crystal & system & functional & remark & migration barrier [eV] & activation volume for migration (positive when the barrier increases with pressure) [Å^3] & rate of change of the diffusion barrier with equibiaxial tensile strain in the (001) plane [meV/%] & min. dE_m/dε over orientations (uniaxial stress ∥ [100], tensile ε > 0) [meV/%] & largest (most positive) strain coefficient of the migration energy among orientations, under uniaxial tension along [100] [meV/%] \\
\hline
aluminum nitride AlN & diffusion of interstitial O, path: the lowest for long-range travel within one plane, charge -2 & HSE06 & not checked against measurements & 1.18 & 2.6 & -72 & -81 & 27 \\